Calculated properties

Task: estimate the TPSS result for SnGePb6 (P-42m) (+1.5% biaxial strain in the (001) plane, other dimensions held).
Answer: near-Fermi-level density of states (DOS, window half-width ≈ 0.2 eV) 0.265 states/eV per atom